crystal & space group & system & functional & result \\
\hline
FeCoNi$_2$ & Fm$\bar{3}$m & - & DFT-PBEsol & formation enthalpy 0.14 eV per atom \\
In$_3$AlP$_4$ & P$\bar{4}$3m & biaxial ε$_∥$ = -2.4%, (001) plane & DFT-PBE & hole effective mass (harmonic mean over directions) 0.215 m_0; strain energy per atom 9.019 meV/atom; average in-plane stress (σ$_{xx}$ + σ$_{yy}$)/2 (tensile > 0) -2.444 GPa \\
WTiC & R3m & in the unit cell of ZrTiC & DFT-PBEsol & mean density of states in a window of roughly ±0.2 eV centred on E$_F$ 0.663 states/eV per atom; average Fermi velocity 2.505 10⁵ m/s \\
ScNbO$_4$ & P$\bar{4}$m2 & - & DFT-PBE & hole effective mass (harmonic mean over directions) 1.278 m_0 \\